{"compound": "α-cristobalite SiO2(101) with 4.9 single silanols per nm²", "system": "In atom (in CH2In; bonded to C, and to 2 O of the surface) of the adsorbed product of the step O-InMe2* → O-In(CH2)* + CH4 (earlier: InMe3 binds at O-H and loses Me as CH4), coverage 0.61 per nm²", "method": "r2SCAN+rVV10", "remark": "the product may have lower forms", "In-C bond distance [angstrom]": 2.03, "minimum In–O bond distance to the substrate [angstrom]": 2.03, "In-O bond length to surface (max) [angstrom]": 2.43, "vertical distance above the highest heavy atom of the adsorbate-free surface [angstrom]": 0.9}
{"compound": "TiN(100) (clean surface)", "system": "In atom (in CH3In; bonded to C, and to 2 Ti of the surface) of the adsorbed product of the step InMe2* → InMe* + Me* (earlier: InMe3 dissociates at its bond to Me), coverage 0.86 per nm²", "method": "r2SCAN+rVV10", "remark": "the program warned about the relaxation's electronic state; the product may have lower forms", "In-C bond distance [angstrom]": 2.25, "minimum In–Ti bond distance to the substrate [angstrom]": 2.81, "In-Ti bond length to surface (max) [angstrom]": 3.14, "vertical distance above the highest heavy atom of the adsorbate-free surface [angstrom]": 2.4}